Simulation summary

gaseous MnBr(CO)3, name: bromotricarbonylmanganese by PBE0-D3(BJ)//ωB97X-D3(BJ) (remark: not checked against measurements) → adiabatic ionization energy 7.15 eV, vertical electron affinity 1.91 eV, adiabatic electron affinity (EA_a) 2.22 eV, VDE (anion) 2.50 eV
gaseous TiCl(NH3), name: amminechlorotitanium by r2SCAN-D4//ωB97X-D3(BJ) (remark: not checked against measurements; a ground state's spin is unsure) → adiabatic ionization energy 5.94 eV, vertical electron affinity 0.55 eV, adiabatic electron affinity (EA_a) 0.61 eV
gaseous Hf(CH2Ph)Cl2, name: (benzyl)dichlorohafnium by ωB97M-V//ωB97X-D3(BJ) (remark: not checked against measurements) → adiabatic ionization energy (rearranged cation) 5.60 eV
gaseous SeH(CF3), name: hydrido(trifluoromethyl)selenium by B2GP-PLYP-D3(BJ)//ωB97X-D3(BJ) (remark: not checked against measurements) → adiabatic ionization energy 9.95 eV, adiabatic electron affinity (EA_a) 0.21 eV, VDE (anion) 2.06 eV
gaseous (CH3)2CHNC(CH3)2 by ωB97M-V//ωB97X-D3(BJ) (remark: not checked against measurements) → adiabatic ionization energy 8.10 eV
gaseous PH2I, name: iodophosphine by PBE0-D3(BJ)//ωB97X-D3(BJ) (remark: not checked against measurements) → adiabatic ionization energy 9.11 eV, vertical electron affinity 0.16 eV, adiabatic electron affinity (EA_a) 1.24 eV, VDE (anion) 2.36 eV
gaseous MeCH=NH, name: ethanimine by r2SCAN-D4//ωB97X-D3(BJ) → adiabatic ionization energy 9.15 eV
gaseous SF3Br, name: bromotrifluorosulfur by PBE0-D3(BJ)//ωB97X-D3(BJ) → adiabatic ionization energy 9.77 eV